Simulation summary

| Formula | Symmetry | System | Method | Result |
|---|---|---|---|---|
| Ag<sub>2</sub>CdZrS<sub>4</sub> | I-42m | - | r²SCAN | lowest optical phonon at the zone centre (negative if imaginary) 36.85 cm⁻¹ |
| MnFePt<sub>2</sub> | I-4m2 | - | PET-OMat-S (machine-learned potential) | lowest optical phonon at the zone centre (negative if imaginary) 107.9 cm⁻¹ |
| InGaAlAs<sub>3</sub> | Cc | - | MACE-MPA-0 (machine-learned potential) | lowest optical phonon at the zone centre (negative if imaginary) 50.50 cm⁻¹ |
| CdBiSbTe | R3m | - | PBEsol | lowest optical phonon at the zone centre (negative if imaginary) 16.71 cm⁻¹ |
| Ti<sub>4</sub>ZnInN<sub>2</sub> | P-6m2 | -3% strain applied along the [1-100] axis | PET-MAD-S 1.6 (machine-learned potential) | lowest optical phonon at the zone centre (negative if imaginary) 77.02 cm⁻¹ |
| CsLi<sub>2</sub>SbBr<sub>6</sub> | R-3 | - | r2SCAN+D3(BJ) | lowest optical phonon at the zone centre (negative if imaginary) 32.33 cm⁻¹; mean electronic relative permittivity 3.205; long-wavelength refractive index (mean over directions) 1.790; birefringence (extraordinary less ordinary index) -0.205 |
| Sn4Se3Te | R-3m | - | PET-OMat-S (machine-learned potential) | lowest optical phonon at the zone centre (negative if imaginary) -35.37 cm⁻¹ |
| BiSbO4 | Cm | - | MACE-MPA-0 (machine-learned potential) | lowest optical phonon at the zone centre (negative if imaginary) 98.46 cm⁻¹ |
| Ga6P2As3Sb | P-4m2 | +2% biaxial strain in the (001) plane | r²SCAN | lowest optical phonon at the zone centre (negative if imaginary) 52.18 cm⁻¹ |
| Ta<sub>3</sub>V<sub>2</sub> | I4/mmm | - | HSE06 | lowest optical phonon at the zone centre (negative if imaginary) 51.58 cm⁻¹ |
| RbNaMgO2 | C2/c | - | r²SCAN | lowest optical phonon at the zone centre (negative if imaginary) 62.77 cm⁻¹; mean electronic relative permittivity 2.836; long-wavelength refractive index (mean over directions) 1.684 |
| LiYCl4 | C2/m | +2% uniaxial strain along [010] | rVV10 | lowest optical phonon at the zone centre (negative if imaginary) 66.40 cm⁻¹ |
| ordered Sn<sub>0.3</sub>Si<sub>0.7</sub> | I-4m2 | pressure: 0.5 GPa | r²SCAN | lowest optical phonon at the zone centre (negative if imaginary) 37.55 cm⁻¹ |
| Cs<sub>2</sub>ZnF<sub>5</sub> | P4/mmm | -1% (001) biaxial strain | PBEsol | lowest optical phonon at the zone centre (negative if imaginary) 55.61 cm⁻¹ |
| La<sub>2</sub>FeZnO<sub>6</sub> | R-3 | pressure: 15 GPa | CHGNet 0.3.0 (machine-learned potential) | lowest optical phonon at the zone centre (negative if imaginary) 39.70 cm⁻¹ |
| YNb2Ni2 | I4/mmm | - | r²SCAN | lowest optical phonon at the zone centre (negative if imaginary) -108.8 cm⁻¹ |